hydroxylated (001) surface of monoclinic ZrO₂ with 7.5 bridging OH groups per nm², C atom (in C9H24N3Zr; bonded to 2 H, N and C; one of 3 alike) of the adsorbed product of the step O-H* + Zr(NEtMe)4 → O-Zr(NEtMe)3* + HNEtMe, adsorption density 0.93 nm⁻² by r²SCAN on r²SCAN+rVV10 geometries (remark: the product may have lower forms) -> C Bader charge (ground state) 0.44 e, QTAIM charge of C in the presence of the core hole, including the hole's charge -0.69 e, increase in the adsorbate's Bader electron population with the core hole (an overestimate of the charge transfer) 0.13, difference between the highest and lowest initial-state C 1s shifts of like atoms 0.33 eV
Ti in P63/mmc, Be migration by the vacancy mechanism, on Ti's site, paired with a vacancy of Ti by optB86b-vdW on r²SCAN geometries (remark: not checked against measurements) -> migration barrier within the (001) plane 0.94 eV, upper bound on the migration barrier for three-dimensional diffusion 1.10 eV, peak energy of the highest impurity–vacancy exchange step, measured from the most strongly bound impurity–vacancy pair 0.94 eV, solute–vacancy binding energy (positive = attractive) 0.01 eV
aqueous-phase reaction in which H₂O₂ oxidizes the Si-H bond of a Si(GeH₃)(SiH₃)₂-H cluster used to model SiGe, 3 additional H2O treated explicitly, etchant at 1 mol dm⁻³, oxidation in one elementary step as an alternative to the lowest route found by PBE0-D3(BJ)/SMD//B3LYP-D4 (remark: this method missed its lab check) -> Gibbs free energy of activation ΔG‡ at 25 °C for the greatest climb from the reactants or any previously reached minimum 141.1 kJ/mol
wurtzite-type GaN with indium substituted on 16.7% of the cation sites, (0001) layer under equibiaxial strain of +2%, one Ga₄₀In₈N₄₈ special quasi-random cell, domain-wall-free polarity inversion through the h-BN-like layered structure by HSE06 on r²SCAN+rVV10 geometries -> calculated E_gap (at the transition state) 2.5 eV
Si-O bond-breaking step in wet etching of borosilicate glass (cluster model Si(OH)₃-OB(OH)₃⁻) by aqueous H₂PO₄⁻, 3 additional explicit waters, etchant concentration 1 mol/L, associative mechanism, alternative to the lowest-energy path located by LC-ωPBE-D3(BJ)/SMD//B3LYP-D4 (remark: this method missed its lab check; continuum solvation is poor at so high a charge) -> Gibbs free energy of activation ΔG‡ at 25 °C for the greatest climb from the reactants or any previously reached minimum 56.7 kJ/mol
gaseous Sc(CH3C(O)CHC(CH2)O)(acac)2, acac: acetylacetonate by ωB97X-D3(BJ) -> magnitude of the dipole moment 0.65 D
Ti5Si3 in P63/mcm, Ge migration by the vacancy mechanism, starting from Ge on Ti's site and a vacancy of Ti, whose lowest pair has Ge moved to Si's site by optB86b-vdW on r²SCAN geometries (remark: not checked against measurements; the host rearranges differently round the pair and the lone vacancy) -> solute–vacancy binding energy (positive = attractive) 0.35 eV
bare Ag(111), ordered monolayer of the phosphonic acid C11H25O4P (R-PO(OH)2 → RPO3H* + ½ H2, R = 11-hydroxyundecyl) by BEEF-vdW on rev-vdW-DF2 geometries (remark: not checked against measurements; a small difference, which magnifies errors) -> ΔE per added molecule (3.47 → 3.97 molecules/nm², ΔE < 0 favorable) -1.5 eV, ΔE per added molecule (3.97 → 4.63 molecules/nm², ΔE < 0 favorable) -0.4 eV
C-site N complexed with H in the vicinity of the interface between SiO₂ and basal-plane 4H-SiC, d = 3.9 Å into 4H-SiC, interface 1: SiO₂/Si-face 4H-SiC(0001) by HISS (remark: one site in one model; a metastable level in HSE06; the passivant doesn't stay bonded at the defect; its depth differs with its charge; the same calculation in HSE06 missed its lab check) -> +2/+1 trap level above the valence band edge of 4H-SiC 2.02 eV
uncovered (111) face of copper, band of the bend of CH bonded to two C and Cu (mixed with the C-C stretch of CH bonded to two C and Cu; C-C stretch of CH bonded to two C; the highest in wavenumber of 8 such; 2 modes per cell) at the reacting site after the step RuCp2 → Ru(C5H5)* + C5H5*, computational cell 0.9 nm² in area by r²SCAN+rVV10 (remark: such values missed their lab check in r2SCAN+rVV10; the product may have lower forms) -> minimum harmonic wavenumber among the band's modes 1408 cm⁻¹, harmonic vibrational frequency of the band's highest mode 1420 cm⁻¹
α-NbO₂, point defect Crᵢ by r2SCAN (remark: this charge state isn't settled) -> nearest-neighbour Cr–O distance, charge state +6 1.96 Å, nearest-neighbour Cr–O distance, charge state +5 1.96 Å, nearest-neighbour Cr–O distance, charge state +1 2.00 Å
reaction Si3H8* → SiH3SiH2* + SiH3* on Si-terminated MnP-type RhSi(011) (axes b < a < c) precovered with 4.4 PF3 per nm², slab area 1.58 × 10⁻¹⁴ cm² per cell by RPBE//rev-vdW-DF2 (remark: it may split as it lands; only an estimate, as no saddle converged; the reactant is unbound in this method, so this means little) -> Ea from the adsorbed reactant 1.44 eV
Mo(CH3NCH2)(N(CH3)2) adsorbed on Mo/Si-terminated tetragonal MoSi2(110) by rev-vdW-DF2 -> net atoms-in-molecules (AIM) charge of the adsorbate -0.44 e, ΔΦ_ads at an area of 1.25 nm² per adsorbate -0.89 eV, ω_max of the adsorbate (harmonic) 3022 cm⁻¹
thermal atomic layer deposition of CoSi₂ from Co₂(CO)₈ followed by SiH₂Cl₂ on the Si-terminated CoSi₂(111) surface, doses: 10 Pa for 2 s then 100 Pa for 10 s, with 5 s purges by a mean-field microkinetic model on optB88-vdW//rev-vdW-DF2 (worse than guessing on published processes) (remark: this model missed its lab check; growth from the precursor alone may be false; the model has no sink for the precursor's carbon, so any that stays limits growth; saturation is unsure, as dense layers rebuild the surface; unlimited, CVD-like growth from an endless supply of gas, off the film's composition, with solid C favoured) -> net Co growth per cycle at 300 °C 0.90 atoms/nm², net Si growth per cycle at 300 °C 0.049 atoms/nm², net Co growth per cycle at 400 °C 61 atoms/nm², net Si growth per cycle at 400 °C 1.9 atoms/nm²
tetragonal SrTiO3 in I4/mcm, Co on Ti's site, charge -2, spin 3/2, about Ci symmetry, nucleus: Ti with 6 O at 1.81 to 2.05 Å, 3.86 Å from the atom with the most spin, mean of 4 alike by HSE06 (remark: hardly checked against measurements for such a metal; some of the distortion may be the host's own) -> ⁴⁷Ti principal hyperfine coupling constant (smallest in magnitude) -0.91 MHz, intermediate-magnitude principal value of the ⁴⁷Ti hyperfine tensor -0.98 MHz, largest-magnitude principal value of the ⁴⁷Ti hyperfine tensor -1.56 MHz, core correction A1c to the isotropic ⁴⁷Ti HFCC 0.21 MHz
aqueous Si-Si cleavage reaction between HF and the SiH(SiH₃)₂-SiH₃ cluster model of silicon, direct mechanism with no adduct intermediate, 6 additional explicit waters, etchant concentration 1 mol/L by ωB97M-V/C-PCM//B3LYP-D4 (remark: this method missed its lab check; the change with temperature is unreliable) -> log₁₀(k_TST/s⁻¹) per bond (80 °C, [etchant] = 1 M) -7.5
cubic Y₂O₃, point defect Cu_Y, Y site with O coordination number 6 and average bond distance 2.28 Å, supercell moment 1 μB for charge -1, 0 μB for charge -2 by DD-r²SCAN (remark: it has rearranged away from the named sites; the host also self-traps holes; such values missed their lab check) -> full width at half maximum of the emission band at 0 K for hole capture at charge -2 0.51 eV
4H-SiC, (V_Si + B_C) complex, hk configuration, C(h) and Si(k) sites, total magnetic moment 1 μ_B for q = -2 and 0 μ_B for q = -3 by DD-r²SCAN (remark: the same atoms are lower as another defect; such values missed their lab check) -> Eem for electron capture at q = -2 (vertical, if radiative) 0.32 eV, vertical optical ionization energy, electron to the conduction band, initial charge state -3 1.02 eV, photon energy of vertical emission on hole capture at charge -3, if radiative 2.48 eV, vertical photoionisation energy for hole release from charge state -2 3.18 eV
amorphous oxide of Ga and Zn in the atomic ratio 5:1, Ga atom (neighbours O at 1.79, 1.83, 1.89 and 1.89 Å; nearest metal Ga at 3.00 Å; 4.53 Å from the defect) at an O vacancy with one H 2.2 Å away (charge 0; as H on metal; the missing O was bonded to 2 Ga and 1 Zn; the metals nearest to the vacant site are Ga at 1.8 Å, Ga at 2.0 Å, Zn at 2.4 Å, Ga at 3.1 Å and Ga at 3.1 Å) by r2SCAN (remark: a learned potential made the glass; this form is never the stable one in HSE06) -> s-projected atomic spin population (PAW sphere) 0.003 electrons, p spin population ρp inside the atom's PAW sphere 0.004 electrons, d-orbital spin population in the atom's PAW sphere 0.001 electrons
a free-standing (112) film of 8 cation layers cut from tetragonal (P42/nmc) HfO2, indexed on a 3.6 × 3.6 × 5.2 Å cell, with 3 HCl taken up on each face per 36 Å² cell by PBEsol on r²SCAN+rVV10 geometries (remark: not checked against measurements; it may have no barrier to the lower form; sensitive to the arrangement of H; only metastable) -> absolute value of the vacuum-level discontinuity across the film 0.16 eV
gaseous MnCp(CO)2(NCMe)⁺, cation of: (acetonitrile)dicarbonyl(cyclopentadienyl)manganese by ωB97M-V//ωB97X-D3(BJ) -> spin multiplicity of the lowest electronic state 2
(100) surface of silicon, initially bare with p(2×2) buckled dimers, after addition of 10.2 chlorine atoms per square nanometer, one impact of a neutral 15 eV Ar atom, normal-incidence trajectory, lateral offset 1.55 Å from Cl (0.7 Å below top) and 1.81 Å from Cl (1.9 Å below top), T = 0 K by PBEsol on r²SCAN geometries (remark: not checked against measurements; one trajectory, not a mean) -> energy of the relaxed post-impact slab and all outgoing species at rest, relative to the initial slab plus the isolated projectile 1.47 eV
uncovered (111) face of palladium, C atom (bonded to H and 2 C, and to Pd of the surface) of intact adsorbed acetylacetone (enol), adsorption density 0.95 nm⁻² by PBEsol ΔSCF on r²SCAN+rVV10 geometries (remark: not checked against measurements) -> core-level C 1s binding-energy shift (relative to C bonded to H and 2 C in gaseous Hacac, after adding the adsorbate-free surface's work function) -0.63 eV
CH₃CH₂OH* → CH₃CHOH* + H* on acac-precovered Mo(110) (2.3 acac/nm²), 1.75 nm² cell, acac: acetylacetonate by harmonic transition-state theory on RPBE//rev-vdW-DF2 (remark: the layer has a lower arrangement that the search missed) -> common logarithm of the rate constant of the back reaction in s⁻¹ per site, at 300 °C and unit coverages 5.6
zinc blende CdTe in No. 216, point defect Mn_Cd by r²SCAN+rVV10 -> nearest-neighbour Mn–Te distance, charge state 0 2.74 Å, Mn displacement from the ideal lattice site, charge state 0 0.05 Å
gaseous V(NH2)3, name: triamidovanadium by binary-encounter-Bethe (BEB) theory on Hartree-Fock orbitals with an ωB97M-V threshold (remark: not checked against measurements) -> 8 eV total electron ionisation (EI) cross-section 0.0203 Å², 10 eV total electron ionisation (EI) cross-section 0.159 Å²
uncovered (110) face of tantalum, surface Ta atom (bonded to 10 Ta, and to Mo and 2 Cl of the adsorbate; level with the adsorbate-free surface's top heavy atom; one of 2 alike) beside intact adsorbed MoCl5, adsorption density 0.81 nm⁻² by RPBE ΔSCF on r²SCAN+rVV10 geometries (remark: its lab check passed, but had no case like this; at best metastable, as a reacted form is lower) -> binding energy of the Ta 4f7/2 photoemission line (zero at the Fermi level, calibrated using one measured line) 22.05 eV, Ta 4f7/2 core-level shift with respect to the substrate line 0.48 eV
amorphous oxide of Ga and Zn in the atomic ratio 1:5, H on metal at an O vacancy holding one H (charge +1) by r2SCAN (remark: such values missed their lab check, which had only other elements; a learned potential made the glass; some sites include a lasting rearrangement of the glass) -> mean absolute value of C_Q(H-2) over the 4 sites bonded to 3 Zn 0.044 MHz
pristine MgO(100) after adsorption of 8.5 HBr/nm², removal of one surface atom as H2O(g), periodic surface cell, 1.41 nm² in area by r²SCAN+rVV10 (remark: not checked against measurements; a rebuilt layer, which a real surface needn't reach; an upper bound) -> E_removal (easiest site found, any ligands from the surface) 2.94 eV
[CuBr₂]⁻ dissolved in water, geometry: linear, multiplicity: 1 by B3LYP-D4/C-PCM with no outer waters -> zero-point energy (ZPE) 3.8 kJ/mol, symmetric Cu–L stretch frequency (harmonic) 172 cm⁻¹, Cu coordination number 2
nitrided SiO₂ on (001) silicon, Si atom (bonded to 3 O at 1.61 to 1.62 Å and 1 Cl at 2.00 Å; bonded to the added Cl; 5.6 Å into the amorphous SiO2 from the other interface) at a Si dangling bond (backed by three O) with added Cl (charge 0; 5.7 Å into the amorphous SiO2 from the interface) in a stack by PBEsol ΔSCF on HSE06 geometries (remark: atoms' shifts narrowly missed their lab check; one small model of the interface; the frozen core made Si's shifts 12% too large in test molecules; includes this model's interface dipole) -> ΔBE(Si 2p) vs. the interior mean of defect-free Si 3.89 eV, initial-state component of the Si 2p binding-energy shift, referenced to the average peak position inside the pristine silicon 1.82 eV, final-state relaxation part of the Si 2p chemical shift vs. the average line inside defect-free silicon 2.07 eV
SiI₂N(CH₃)₂(a) → SiIN(CH₃)₂(a) + I(a) on the Si-terminated (110) face of Mo₅Si₃ by optB88-vdW//rev-vdW-DF2 (remark: the same calculation in rev-vdW-DF2 missed its lab check) -> Ea from the adsorbed reactant 0.13 eV